First-principles data

Within HSE06 on r2SCAN geometries, a Zn atom (bonded to 4 O; to 5 O without the defect; 2.10 Å from the defect) at an O vacancy (charge 0; the missing O was bonded to 1 In, 1 Ga and 2 Zn; nearest metals Ga at 1.5 Å, Zn at 1.7 Å, Zn at 2.1 Å, In at 2.4 Å and Zn at 3.4 Å) in amorphous In-Ga-Zn oxide (In:Ga:Zn = 4:2:3) (remark: such values missed their lab check; a learned potential made the glass) is found to have a zinc-67 quadrupolar coupling C_Q of -21.6 MHz.
Within HISS, C incorporated on the O sublattice in periclase (MgO) (total spin moment of 1 μB in the -1 charge state and 0 μB in the -2 charge state) (remark: such values missed their lab check) is found to have a PL FWHM (0 K, electron capture, initial charge -1) of 0.70 eV and an emission FWHM at 0 K for hole capture in charge state -2 of 0.70 eV.
Within PBEsol ΔSCF on HSE06 geometries, a Zr atom (bonded to 6 O at 2.05 to 2.60 Å; 2.1 Å from the defect's centre; 1.6 Å into the amorphous ZrO2 from the interface) at an O vacancy (charge 0; 1.8 Å into the amorphous ZrO2 from the interface) in a stack of non-crystalline ZrO2 layer over a non-crystalline Al2O3 underlayer (remark: atoms' shifts narrowly missed their lab check; one small model of the interface) is found to have a zirconium 3d binding energy minus its average over the interior of the amorphous ZrO2 lacking the defect of -0.96 eV, an initial-state contribution to the Zr 3d core-level shift relative to the mean line position inside defect-free amorphous ZrO2 of -0.19 eV and a screening contribution to the Zr 3d binding-energy shift with respect to the average inside the a-ZrO2 without the defect of -0.77 eV.
A substitutional Au dopant adjacent to a substitutional Ge dopant in diamond cubic Si (charge +1, spin 1, about Cs symmetry, nucleus: Si with 3 Si at 2.34 to 2.36 Å and 1 Au at 2.43 Å, 2.43 Å from the atom with the most spin) was studied in r2SCAN on HSE06 geometries (remark: the ground state is unsure; the isotropic part lacks core polarization), where its isotropic hyperfine interaction with the ²⁹Si nucleus equals -46.4 MHz and its anisotropic part b of the silicon-29 hyperfine interaction (where A∥ = a + 2b) equals -15.4 MHz.
The reaction H2O(g) + C2H5* → OH* + C2H6(g) (exchange with a surface group; the molecule's H atom bonds to the surface group's C atom, and the rest of the molecule stays on the surface) at a surface Al atom on AlN(0001) that is otherwise H-covered (H on three top atoms in four, a neighbouring Al bears H, 1.00 nm² cell) was studied in rev-vdW-DF2//r2SCAN+rVV10 (remark: not checked against measurements; the surface rearranged as it relaxed), where its reaction barrier with respect to the adsorbed initial state equals 0.97 eV, its ΔE‡ relative to separated reactants equals -0.99 eV and its reverse barrier from the adsorbed products equals 1.20 eV.
A surface Hf atom (bonded to 6 O, and to N of the adsorbate; 1.6 Å below the adsorbate-free surface's top heavy atom) beside the adsorbed product of the step O-Ta(NMe2)4* + H2O → O-Ta(NMe2)3(OH)* + HNMe2 (earlier: Ta(NMe2)5 binds at O-H and loses NMe2 as HNMe2) on hydroxylated monoclinic HfO2(-111) surface (2.3 terminal OH/nm², 2.3 bridging OH/nm²) (at a coverage of 0.76/nm²) was studied in r2SCAN ΔSCF on r2SCAN+rVV10 geometries (remark: its lab check passed, but had no case like this; the product may have lower forms; less sure for a transition metal in a compound), where its binding energy offset of the hafnium 4f7/2 photoemission peak from the substrate's own peak equals -0.10 eV, its Hf 4f7/2 BE shift from the substrate line (initial-state part only) equals -0.07 eV and its Hf 4f7/2 XPS shift due to final-state effects, measured from the substrate's own peak equals -0.03 eV.
Within RPBE//rev-vdW-DF2, the reaction SiH3N(CH3)2* → N(CH3)2* + SiH3* on Si-terminated PtSi(011) (axes b < a < c) precovered with 3.8 CH2CHCH2 per nm² (1.58 nm² cell) (remark: the reactant is unbound in this method, so this means little) is found to have a barrier height from the adsorbed reactant to the transition state of 1.31 eV.
Within DFT-r2SCAN, an O vacancy plus Cl close to the interface between orthorhombic-phase Hf0.5Zr0.5O2(100) and amorphous Al2O3 (0.7 Å into the a-Al2O3 from interface 1) (remark: one site in one model; a lower structure may be missing; not checked against measurements) is found to have a binding energy (positive if bound) relative to a free Cl atom (Fermi level at the VBM of orthorhombic Hf0.5Zr0.5O2) of -0.53 eV and a binding energy (positive if bound) relative to a free Cl atom (Fermi level at mid-gap of orthorhombic Hf0.5Zr0.5O2) of 1.69 eV.
The etch step *AlF2 + HF(g) → *AlF2-F + H (on 1 O), where F is shared with Al (HF splitting its H-F bond; once the site has reacted with 2 HF) on pristine (1-102) facet of α-Al2O3 (cell area 1.22 nm²) was studied in r2SCAN+rVV10, where its zero-point energy correction to the adsorption energy prior to reaction equals 0.07 eV and its vibrational zero-point correction to the product energy with respect to the infinitely separated reactants equals 0.14 eV.
Within DFT-PBEsol, a single Fe adatom at a B step (with a triangular microfacet) of Ir(111) (remark: the same calculation in r2SCAN+rVV10 missed its lab check on barriers) is found to have an energy barrier for adatom hops across the upper terrace of 0.278 eV, a barrier to adatom hopping along the ascending step edge, on the lower terrace side of 0.583 eV, an activation energy for hopping down over the step edge, starting at the upper edge of 0.448 eV, a step-edge (Ehrlich–Schwoebel) barrier for interlayer hopping, descent saddle minus terrace saddle of 0.215 eV, a downhill exchange barrier at the step, from the upper edge of 0.784 eV and an ES barrier for descent by exchange, E_saddle(step) − E_saddle(terrace) of 0.551 eV.
An O atom (bonded to 4 In; 3.65 Å from the defect) at an O vacancy (charge 0; the missing O was bonded to 3 In; nearest metals In at 1.5 Å, In at 1.9 Å, In at 2.7 Å, In at 2.8 Å and Zn at 2.9 Å) in amorphous In-Zn oxide (In:Zn = 5:1) was studied in HSE06 on r2SCAN geometries (remark: such values missed their lab check; a learned potential made the glass), where its C_Q(¹⁷O) equals 2.40 MHz.
Within DFT-r2SCAN, a C dangling bond (backed by three Si) near the interface of SiO2 on the polar faces of 4H-SiC (0.8 Å into the 4H-SiC from interface 2, the C face, (000-1), of 4H-SiC against SiO2, total charge 0, reaction: C-F → bare C + F in a nearby bond) (remark: one path at one site in one model; a lower spin state wasn't relaxed; not checked against measurements) is found to have a forward barrier height of 4.56 eV.
Within r2SCAN+rVV10, (0001)-oriented wurtzite Al0.67Sc0.33N between short-circuited titanium-terminated TiN(111) electrodes (8 cation planes thick, ordered alloy with zigzag chains of the rarer cation, rock-salt TiN strained to fit the film, single domain, with In in place of all the outermost cations at its top interface, polarized toward the top interface, planes counted from the interface that the polarization points away from) (remark: not checked against measurements; the electrode is strained by up to 5.6%; an interface reacted) is found to have a LDOS at E_F (cation plane 1) of 0.064 per eV per cation, a LDOS at E_F (cation plane 2) of 0.0082 per eV per cation, a LDOS at E_F (cation plane 3) of 0.00095 per eV per cation, a LDOS at E_F (cation plane 4) of 0.00018 per eV per cation, a LDOS at E_F (cation plane 5) of 0.00056 per eV per cation and a LDOS at E_F (cation plane 6) of 0.0037 per eV per cation.
Within DFT-r2SCAN, CuAl2 (I4/mcm, #140) (C16 structure, uniaxial tension along [001], all other stress components relaxed) is found to have a [100] lateral strain at a longitudinal tensile strain of 1% of -0.2 %, a [100] lateral strain at a longitudinal tensile strain of 2.5% of -0.6 %, a [100] lateral strain at a longitudinal tensile strain of 5% of -1.2 %, a [100] lateral strain at a longitudinal tensile strain of 5.6% of -1.4 %, a [100] lateral strain at a longitudinal tensile strain of 6.2% of -1.6 % and a [100] lateral strain at a longitudinal tensile strain of 6.9% of -1.9 %.
A substitutional Al dopant in Ge-I (Td-symmetric defect with net charge -1, using measured cell parameters) was studied in RPBE, where its average distance between the defect Al and its 4 neighbouring Ge atoms in a supercell of 64 lattice sites sampled at a single k-point equals 2.431 Å.
Within PW6B95-D3(BJ)//ωB97X-D3(BJ), the pre-reactive complex for the protonolysis reaction YCl3 + CH3OH → Y(CH3O)Cl2 + HCl in the gas phase (calculated as a singlet) (remark: not checked against measurements) is found to have an enthalpy at 298 K with respect to the infinitely separated reactants of -124.4 kJ/mol.